At the r2SCAN+rVV10 level, monoclinic CsAgTeS₃ in P2₁/c, No. 14 shows an energy above the convex hull of 0.0 meV atom⁻¹, a crystal binding energy relative to isolated atoms of 3.15 eV/atom, a density of 4.43 g/cm3 and an energy of formation including the spin-orbit interaction of -0.527 eV/atom.
According to r2SCAN meta-GGA, orthorhombic TaCoP₂ in Pnma, No. 62 has a Vzz(Ta) of -6.25 ×10²¹ V/m², a Ta-site field-gradient asymmetry parameter of 0.60, a magnitude of the Ta quadrupole coupling constant of 479 MHz, a position of the highest-frequency peak in the tantalum NQR spectrum of 98.8 MHz, a Vzz(Co) of -1.69 ×10²¹ V/m² and a Co-site field-gradient asymmetry parameter of 0.16.